compound, symmetry, system, method, remark, result, experiment
ordered Rb0.5K0.5Se, P-62m, "gap: HSE06, wavelength: 480, thickness: 500", "r2SCAN+rVV10 with independent particles and HSE06's gap, where absorption reaches 1 per μm", "by direct transitions alone, 2.15 eV above the indirect gap", optical absorption edge taken at α = 1 μm⁻¹ 4.00 eV, -
CaZrF6, Cmme, -, r2SCAN meta-GGA, -, total magnetic moment per atom 0.0 μB per atom, -
KNbO3, R-3, -, r2SCAN meta-GGA, -, r2SCAN high-frequency relative permittivity 3.54, "KNbO3 (Amm2): electronic permittivity = 4.5 (single crystal, at 1060 nm, square of refractive index at 1.06 um)"
Pt2PbBi, P-6m2, -, isotropic Eliashberg theory in r2SCAN, -, r2SCAN-based critical temperature within the isotropic Migdal–Eliashberg formalism 0.6 K, -
K4H, P-3m1, -, r2SCAN+rVV10, -, total magnetic moment per atom 0.0 μB per atom, -
I-Cu2MoS4, -, -, r2SCAN+rVV10, -, theoretical density 4.02 g/cc; cohesion energy 4.32 eV atom⁻¹, -
Cs2Te3, Cmc21, -, "r2SCAN, on the structure from r2SCAN+rVV10, of the electrons alone", -, refractive index n (r2SCAN) 2.736; Δn (r2SCAN) 1.215, -
BaRhPd, Imma, -, "r2SCAN, from the optical spectrum", -, free-carrier plasma frequency ωp 3.71 eV, -